First-principles data

We ran r²SCAN on Y3Al intermetallic (space group Pm-3m, no. 221) and found that its volume per atom is 27.6 A^3/atom.
We ran r²SCAN on HfGa4Al intermetallic (space group P2_1/m, no. 11) and found that its volume per atom is 17.3 A^3/atom.
We ran r²SCAN+rVV10 on C32H30Cu2N6O6 (space group P-1, no. 2) and found that its volume per atom is 9.5 A^3/atom.
We ran r²SCAN on the magnesium palladium antimonide MgPd4Sb (space group Cmmm, no. 65) and found that its volume per atom is 16.1 A^3/atom.
We ran r²SCAN on Ba4CaMg3 intermetallic (space group Pmmm, no. 47) and found that its volume per atom is 44.8 A^3/atom.
We ran r²SCAN on Ca2PdAu3 intermetallic (space group Pmm2, no. 25) and found that its volume per atom is 22.1 A^3/atom.
When the vanadium nickel phosphide V3Ni4P4 (space group Pm, no. 6) is calculated with r²SCAN, the volume per atom is 12.4 A^3/atom.
When Cu5Sn intermetallic (space group F-43m, no. 216) is calculated with r²SCAN, the volume per atom is 13.4 A^3/atom.